First-principles data

| formula | space group | theory | calculated offset of the absorption onset above the band gap [eV] | threshold energy for direct absorption of 10 per micrometer [eV] | α at 589 nm (direct transitions only) [per μm] | η_max of an ideal 0.5 μm thick solar cell (direct transitions only) [%] |
|---|---|---|---|---|---|---|
| SrRhH5 | Pbcm | r2SCAN shifted to the HSE06 gap | 0.51 | 3.61 | 0.00 | 3.7 |
| Na2Ni3Se4 | Fmmm | r2SCAN shifted to the HSE06 gap | 0.60 | 2.11 | 10 | 17.1 |